Calculated properties

formula & space group & system & observed & functional & remark & result \\
\hline
amorphous Al84La8Si8 oxide & - & - & - & r2SCAN+U with HSE06's shift & a learned potential made the glass & computed E_Tauc 6.024 eV; refractive index n at λ = 633 nm 1.708 \\
NbMnCo2 & P4/mmm & - & - & r2SCAN+SOC & - & m_orb(Mn) for M ∥ c 0.011 μ_B; local orbital moment on Mn for spin quantisation along the a axis 0.013 μ_B \\
Fe4CoGa & P4/mmm & - & - & r2SCAN+SOC & - & m_orb(Ga) for M ∥ c -0.003 μ_B; local orbital moment on Ga for spin quantisation along the a axis -0.002 μ_B \\
Hf4IrBi2 & I4/mcm & - & - & r²SCAN & - & quadrupole asymmetry parameter for hafnium 0.02; principal component of the electric field gradient at the iridium site -1.54 ×10²¹ V/m²; quadrupole asymmetry parameter for iridium 0.00 \\
InN (0001)A/hexagonal CdS (10-10) interface & - & - & - & r2SCAN+rVV10 & - & dipole-induced potential shift at the interface -1.17 eV \\
Ag4TiSe4 & I-42m & conduction electrons & - & HSE06+SOC & - & peak relaxation-time-normalized power factor at 300 K 8.7 ×10¹⁰ W/(m K² s); peak relaxation-time-normalized power factor at 600 K 15 ×10¹⁰ W/(m K² s); peak relaxation-time-normalized power factor at 900 K 20 ×10¹⁰ W/(m K² s) \\
BaAg2MnS4 & I222 & - & - & r²SCAN & - & 1D u_rms(Ag) at 0 K 0.053 angstrom; 1D u_rms(Ba) at 0 K 0.043 angstrom; 1D u_rms(Mn) at 0 K 0.053 angstrom; 1D u_rms(S) at 0 K 0.059 angstrom \\
Ba2SrWO6 & C2/m & Ba on Sr's site, in the growth that favours it most & - & r2SCAN with HSE06 band edges & further charges may be stable & defect formation energy at mid-gap 0.53 eV \\
Ta2NbAu & P4/mmm & - & - & r²SCAN & - & principal component of the electric field gradient at the gold site -19.6 ×10²¹ V/m²; quadrupole asymmetry parameter for gold 0.00; abs(C_Q) for Au 259 MHz; highest-frequency Au NQR line 129 MHz \\
Cs2AgHg2Br8 & C2/m & - & - & r2SCAN+rVV10 & - & principal component of the electric field gradient at the mercury site -47.6 ×10²¹ V/m²; quadrupole asymmetry parameter for mercury 0.21; abs(C_Q) for Hg 445 MHz; highest-frequency Hg NQR line 224 MHz \\
Y2Fe2RhIr2B4 & Fmmm & - & - & r²SCAN & - & principal component of the electric field gradient at the iridium site 23.4 ×10²¹ V/m²; quadrupole asymmetry parameter for iridium 0.05; abs(C_Q) for Ir 463 MHz; highest-frequency Ir NQR line 231 MHz \\
CrCo3Ni & P-1 & - & - & r2SCAN+SOC & - & m_orb(Cr) for M ∥ [0.61 1 −0.13] -0.004 μ_B; m_orb(Ni) for M ∥ [0.61 1 −0.13] 0.034 μ_B; m_orb(Cr) for M ∥ [1 0.49 0.69] -0.004 μ_B; m_orb(Ni) for M ∥ [1 0.49 0.69] 0.032 μ_B \\
In3AsS3 & Cm & - & - & r2SCAN+rVV10 & - & 1D u_rms(In) at 298 K 0.130 angstrom; 1D u_rms(As) at 298 K 0.119 angstrom; 1D u_rms(S) at 298 K 0.143 angstrom \\
AgCuS (silver copper sulfide) & Pnma & - & - & r2SCAN+SOC & The undoped crystal's own electrons and holes change the coefficient by 10 μV/K or more up to 10¹⁸ per cm³ at 600 K and up to 10¹⁹ at 900 K, and the second set's often at heavier doping and lower temperature too. Those values, of which some even have their sign reversed, hang on the gap, and on giving electrons and holes the same relaxation time. r2SCAN usually makes a gap too narrow & thermoelectric power of the undoped crystal at 900 K with density-of-states scattering -5 μV/K \\
K3NpPu3Te8 & R-3m & - & - & r2SCAN+rVV10 & - & mean atoms-in-molecules (AIM) basin volume for K 22.8 Å^3; mean atoms-in-molecules (AIM) basin volume for Np 22.4 Å^3; mean atoms-in-molecules (AIM) basin volume for Pu 23.5 Å^3; mean atoms-in-molecules (AIM) basin volume for Te 50.6 Å^3 \\
monoclinic zinc diarsenide & - & - & - & r2SCAN+SOC & The undoped crystal's own electrons and holes change the coefficient by 10 μV/K or more up to 10¹⁸ per cm³ at 600 K and up to 10¹⁹ at 900 K, and the second set's often at heavier doping and lower temperature too. Those values hang on the gap, and on giving electrons and holes the same relaxation time. r2SCAN usually makes a gap too narrow. HSE06 gives these bands a gap of 0.91 eV & intrinsic thermopower along the most conductive direction at 300 K -1 μV/K \\
Sr2AuP & P21/m & - & - & HSE06+SOC & - & 600 K conductivity-to-relaxation-time ratio (undoped) 0.00012 ×10¹⁸ per Ω m s; 900 K conductivity-to-relaxation-time ratio (undoped) 0.010 ×10¹⁸ per Ω m s \\
YZrMn4Ge4 & P4/mmm & - & - & r2SCAN+SOC & - & MAE per unit volume 0.42 MJ/m³; magneto-crystalline anisotropy energy E_MCA 0.11 meV per magnetic atom \\
ZrMnNi6 & P4/mmm & - & - & r2SCAN+SOC & - & MAE per unit volume -0.15 MJ/m³; magneto-crystalline anisotropy energy E_MCA -0.046 meV per magnetic atom \\
CsVO3 (cesium metavanadate) & Pbcm & using the r²SCAN-relaxed structure & optical gap = 3.4 eV (approximate absorption edge) & G₀W₀@r2SCAN, plus r2SCAN's shift by spin-orbit coupling & - & computed bandgap 5.45 eV \\
Hf3O3N2 & Cm & S-on-N substitution, Wyckoff position 2a (0.62, 0, 0.69) & - & r2SCAN with HSE06 band edges & - & trap depth E_c − E_t (+/2−) 0.63 eV \\
Ba4RhO & P2/m & - & - & r2SCAN+rVV10 & - & density of states at the Fermi level 0.42 per eV per atom; band-structure Sommerfeld coefficient γ_band 6.00 mJ/(mol K²) \\
TaS4 & C2/c & - & - & r2SCAN+rVV10 shifted to the HSE06 gap & - & direct-transition absorption coefficient α(589 nm) 19 per μm \\
non-crystalline Ga10Sb28Te62 (at.%) & - & - & - & r2SCAN with HSE06's shift & a learned potential made the glass; this method failed a lab check: Tauc gap, between like materials & computed E_Tauc 0.762 eV \\
TbHg3 & P63/mmc & - & - & r²SCAN & - & lowest plasmon energy ħω_pl 9.34 eV; hyperbolic window width 0.00 eV \\
Pd6Au2Ga & P42/mnm & 197Au Mössbauer spectrum & - & r²SCAN & - & quadrupolar splitting for Au -0.52 mm/s; principal component of the electric field gradient at the gold site -4.81 ×10²¹ V/m²; quadrupole asymmetry parameter for gold 0.27 \\
HgCd4Te5 & R3m & electrons & - & r2SCAN+SOC & The undoped crystal's own electrons and holes change the coefficient by 10 μV/K or more up to 10¹⁸ per cm³ at 900 K, and the second set's often at heavier doping and lower temperature too. Those values hang on the gap, and on giving electrons and holes the same relaxation time. r2SCAN usually makes a gap too narrow. HSE06 gives these bands a gap of 0.75 eV & peak relaxation-time-normalized power factor at 300 K 0.86 ×10¹⁰ W/(m K² s); peak relaxation-time-normalized power factor at 600 K 2.4 ×10¹⁰ W/(m K² s); peak relaxation-time-normalized power factor at 900 K 4.4 ×10¹⁰ W/(m K² s) \\
Yb4Rh7As6 & Im-3m & - & - & r²SCAN & - & m(Yb) 0.40 μ_B \\
Ba3YIr2O9 & P-3m1 & - & - & HSE06 & - & computed bandgap 0.41 eV \\
Ca4GeN4 & P21/c & interstitial N & - & r2SCAN with HSE06 band edges & further charges may be stable & N_unpaired (q = +3) 0.00 \\
Cs2UO2Br4 (cesium uranyl bromide) & P21/c & for T = 300 K & - & r2SCAN+rVV10 & - & Γ_4ph as a percentage of Γ_total for heat-carrying phonons 12; percentage of κ_lat carried by phonon coherences 31 \\
Sr2Cu3AuSn4 & P-4m2 & - & - & r²SCAN & - & principal component of the electric field gradient at the gold site -2.88 ×10²¹ V/m²; quadrupole asymmetry parameter for gold 0.00 \\